[PBEsol on HSE06 geometries] 4H-SiC, Pt_Si, 4H polytype, charge +1, spin 1/2, on the hexagonal site of Si, about Cs symmetry, nucleus: Si with 4 C at 1.86 to 1.88 Å, 3.15 Å from the atom with the most spin: N↑ − N↓ in the atom's Voronoi cell = 0.016 electrons
[r2SCAN on HSE06 geometries] monoclinic HfO₂, (Zr_Hf–F_O) defect complex, charge 0, spin 1/2, on the O site with 3 Hf at a mean 2.08 Å, about C1 symmetry, nucleus: Hf with 7 O at 2.05 to 2.25 Å, 3.36 Å from the atom with the most spin: N↑ − N↓ in the atom's Voronoi cell = 0.027 electrons
[r2SCAN on HSE06 geometries] monoclinic ZrO2 (P21/c), C on O's site next to C on O's site, charge -1, spin 1/2, on the O site with 4 Zr at a mean 2.21 Å and the O site with 3 Zr at a mean 2.09 Å, about C1 symmetry, nucleus: Zr with 5 O at 2.04 to 2.51 Å and 2 C at 2.14 to 2.18 Å, 2.18 Å from the atom with the most spin (remark: this charge is never the stable one): N↑ − N↓ in the atom's Voronoi cell = 0.017 electrons
[r2SCAN on HSE06 geometries] Si, (Feᵢ–Au_Si) defect complex, charge +1, spin 1, about Cs symmetry, nucleus: Au with 4 Si at 2.33 to 2.49 Å and 1 Fe at 2.59 Å, part of the defect, 2.59 Å from the atom with the most spin (remark: may be spin-contaminated): N↑ − N↓ in the atom's Voronoi cell = -0.135 electrons
[PBEsol on HSE06 geometries] cubic Y2O3 (Ia-3), N on O's site next to a vacancy of O, charge +2, spin 1/2, about C1 symmetry, nucleus: Y with 4 O at 2.16 to 2.24 Å and 1 N at 2.21 Å, 2.21 Å from the atom with the most spin: N↑ − N↓ in the atom's Voronoi cell = 0.027 electrons
[PBEsol on HSE06 geometries] AlN, (Ca_Al–C_N) defect complex, charge +1, spin 1/2, about Cs symmetry, nucleus: Ca with 3 N at 2.17 to 2.23 Å and 1 C at 2.31 Å, part of the defect, 2.23 Å from the atom with the most spin (remark: this charge is never the stable one): N↑ − N↓ in the atom's Voronoi cell = 0.047 electrons
[HSE] zinc-blende SiGe, Ta_Si, an ordered alloy, charge -1, spin 1, about Td symmetry, nucleus: Si with 4 Ge at 2.39 to 2.40 Å, 7.87 Å from the atom with the most spin, mean of 12 alike: N↑ − N↓ in the atom's Voronoi cell = 0.001 electrons
[PBEsol on HSE06 geometries] HfZrO₄ (Pc), (Ta_Hf–Ga_Hf) defect complex, polar orthorhombic phase, Hf and Zr in alternate (001) planes, charge -1, spin 1/2, about C1 symmetry, nucleus: Ta with 7 O at 1.98 to 2.33 Å, part of the defect and with the most spin: N↑ − N↓ in the atom's Voronoi cell = 0.542 electrons
[r2SCAN on HSE06 geometries] beta-Si3N4 (P63/m), Ag on Si's site, charge -2, spin 1/2, about Cs symmetry, nucleus: Si with 4 N at 1.66 to 1.75 Å, 3.13 Å from the atom with the most spin: N↑ − N↓ in the atom's Voronoi cell = 0.003 electrons
[r2SCAN on HSE06 geometries] A-La₂O₃, (Hᵢ–Si_La) defect complex, charge +1, spin 1/2, about C1 symmetry, nucleus: La with 7 O at 2.40 to 2.85 Å, 3.84 Å from the atom with the most spin (remark: this charge is never the stable one; probably depends on the cell's size): N↑ − N↓ in the atom's Voronoi cell = 0.131 electrons
[PBEsol on HSE06 geometries] Ge, (V_Ge–As_Ge) defect complex, at the measured lattice, charge -2, spin 1/2, about Cs symmetry, nucleus: Ge with 4 Ge at 2.46 to 2.51 Å, 4.45 Å from the atom with the most spin, mean of 2 alike (remark: probably depends on the cell's size; sensitive to the k-mesh): N↑ − N↓ in the atom's Voronoi cell = 0.013 electrons
[PBEsol on HSE06 geometries] rutile TiO₂ (P4₂/mnm), (Hᵢ–Al_Ti) defect complex, charge -1, spin 1/2, about C1 symmetry, nucleus: Ti with 6 O at 1.97 to 2.04 Å, with the most spin: N↑ − N↓ in the atom's Voronoi cell = 0.381 electrons